DFT results

Calculations on Sr$_{3}$SiS in Imma with vdW-DF yield a volume of 35.9 Å³/atom.

With r²SCAN, we obtain for a neutral Al vacancy in Ti3AlO in Cmcm (30-atom cell) (remark: doubtful: the average over energy may be far from the value at the Fermi level itself, and can even change the other way) an average DOS within approximately ±0.4 eV of the Fermi level of 0.643 states/eV per atom.